{"compound": "wurtzite-derived beryllium silicon nitride", "system": "iron-on-beryllium substitution (Fe_Be)", "method": "r²SCAN with HSE06 band edges", "trap level E_t − E_v (2+/1+) [eV]": 0.27, "trap depth E_c − E_t (2+/1+) [eV]": 6.23, "trap level E_t − E_v (1+/0) [eV]": 2.71, "trap depth E_c − E_t (1+/0) [eV]": 3.79, "trap level E_t − E_v (0/1−) [eV]": 4.81, "trap depth E_c − E_t (0/1−) [eV]": 1.69}
{"compound": "Lu4Zr3O12", "space_group": "No. 1", "system": "zirconium-on-lutetium antisite defect (Zr_Lu), position 1a, x/a = 0.09, y/b = 0.55, z/c = 0.25", "method": "HSE06", "trap level E_t − E_v (1+/0) [eV]": 5.11, "trap depth E_c − E_t (1+/0) [eV]": 0.84}
{"compound": "baddeleyite-type hafnium oxide", "system": "barium–lanthanum complex (Ba_Hf–La_Hf)", "method": "HSE06", "remark": "the host may rearrange around Ba_Hf–La_Hf(-1)", "trap level E_t − E_v (1−/3−) [eV]": 1.75, "trap depth E_c − E_t (1−/3−) [eV]": 3.94}
{"compound": "Ba2B4Se13", "space_group": "No. 14", "system": "boron monovacancy (V_B), Wyckoff position 4e at (0.48, 0.73, 0.4)", "method": "HSE06", "remark": "further charges may be stable", "trap level E_t − E_v (1+/0) [eV]": 0.69, "trap depth E_c − E_t (1+/0) [eV]": 1.55, "trap level E_t − E_v (0/1−) [eV]": 1.04, "trap depth E_c − E_t (0/1−) [eV]": 1.21, "trap level E_t − E_v (1−/2−) [eV]": 1.83, "trap depth E_c − E_t (1−/2−) [eV]": 0.42}
{"compound": "SnF4", "space_group": "I4/mmm", "system": "F vacancy, site 4e at 0 0 0.25", "method": "HSE06", "trap level E_t − E_v (1+/0) [eV]": 4.43, "trap depth E_c − E_t (1+/0) [eV]": 1.24, "trap level E_t − E_v (0/1−) [eV]": 4.58, "trap depth E_c − E_t (0/1−) [eV]": 1.09}
{"compound": "cubic BaSnO3", "space_group": "Pm-3m", "system": "Sn vacancy", "method": "r²SCAN with HSE06 band edges", "trap level E_t − E_v (3−/4−) [eV]": 1.61, "trap depth E_c − E_t (3−/4−) [eV]": 0.90}
{"compound": "Cu2MgTiS4", "space_group": "No. 121", "system": "zinc-on-copper substitution (Zn_Cu)", "method": "r²SCAN with HSE06 band edges", "remark": "further charges may be stable", "trap level E_t − E_v (1+/0) [eV]": 1.63, "trap depth E_c − E_t (1+/0) [eV]": 0.32}
{"compound": "Ba(ClO3)2·H2O", "space_group": "No. 15", "system": "hydrogen monovacancy (V_H)", "method": "r²SCAN with HSE06 band edges", "trap level E_t − E_v (1+/0) [eV]": 1.36, "trap depth E_c − E_t (1+/0) [eV]": 5.74, "trap level E_t − E_v (0/1−) [eV]": 3.01, "trap depth E_c − E_t (0/1−) [eV]": 4.09}
{"compound": "Sm2CoScO6", "space_group": "No. 14", "system": "oxygen self-interstitial (O_i)", "method": "r²SCAN with HSE06 band edges", "remark": "further charges may be stable; 4f levels left out", "trap level E_t − E_v (0/2−) [eV]": 3.09, "trap depth E_c − E_t (0/2−) [eV]": 1.21}
{"compound": "β-Si3N4", "space_group": "P63/m", "system": "interstitial O next to interstitial O", "method": "r²SCAN", "remark": "O_i–O_i can rearrange into a lower defect", "trap level E_t − E_v (0/1−) [eV]": 1.34, "trap level E_t − E_v (1−/2−) [eV]": 1.98}
{"compound": "ordered In0.75Al0.25Sb", "space_group": "No. 215", "system": "carbon-on-antimony substitution (C_Sb)", "method": "r²SCAN+rVV10 with HSE06 band edges", "trap level E_t − E_v (0/1−) [eV]": 0.03, "trap depth E_c − E_t (0/1−) [eV]": 0.81}
{"compound": "wurtzite AlN", "space_group": "P63mc", "system": "Ge on Al's site next to a vacancy of N", "method": "HSE06", "trap level E_t − E_v (3+/2+) [eV]": 0.02, "trap depth E_c − E_t (3+/2+) [eV]": 5.58, "trap level E_t − E_v (2+/1+) [eV]": 3.00, "trap depth E_c − E_t (2+/1+) [eV]": 2.59, "trap level E_t − E_v (1+/0) [eV]": 3.41, "trap depth E_c − E_t (1+/0) [eV]": 2.19}